DFT results

CrVTe4 (P2_1/m, #11)
functional: r²SCAN+rVV10
magnetization M: 0.00 μB per atom